Computed values

Crystal, Space group, System, Method, Energy of formation [eV per atom]
WSSe, P-3m1, "ultrathin sheet, 1 layer", MACE-MPA-0+D3(BJ) (machine-learned potential), -0.66